Crystal	Space group	System	Functional	Remark	Result
tetragonal GdB5C	P4mm, #99	-	MACE-MPA-0 (machine-learned potential)	-	C11 413.4 GPa; C12 88.25 GPa; C13 80.35 GPa; C33 446.6 GPa; C44 -79.43 GPa
tetragonal HfTiO4	I-4m2, #119	under 5 GPa	SevenNet-l3i5 (machine-learned potential)	-	atomic volume 12.6 A^3/atom
tetragonal Fe2CoPd	P4/mmm, #123	-	LDA	-	lowest optical phonon frequency at Γ (imaginary shown as negative) 135.5 1/cm
orthorhombic Sn2PbSi5	Cmm2, #35	-	LDA	-	average DOS within approximately ±0.2 eV of the Fermi level 0.046 states/eV per atom
tetragonal HfZrO4	P4/mmm, #123	-	PBEsol	doubtful	conduction-band effective mass 0.80 m₀
rhombohedral Zr2Rh4AlAs	R-3m, #166	lattice parameters set to Zr2Rh4AlSb values	LDA	-	calculated E_gap 0.00 eV
trigonal Ba2SrHf3O9	P-3m1, #164	-	PBE	-	conduction-band effective mass 0.48 m₀
tetragonal NaAlSi	P4/nmm, #129	-	PBEsol	without LO-TO splitting	top zone-centre optical mode 400 1/cm
rutile SnO2	P42/mnm, #136	biaxially strained by +1% in the (110) plane	PBEsol	-	lowest optical phonon frequency at Γ (imaginary shown as negative) 114.8 1/cm
rhombohedral Li2BiNbO6	R-3, #148	-	PBE	without LO-TO splitting	top zone-centre optical mode 702 1/cm
GaIn2BN4	Pm	-	PET-OMat-S (machine-learned potential)	-	atomic volume 12.0 A^3/atom
trigonal In6PAs3Sb2	P3m1, #156	-	PBE	-	unit-cell edge length a 4.064 angstrom; c 21.06 angstrom; crystal density 6.551 g/cm3; mean nearest-neighbor separation 2.862 angstrom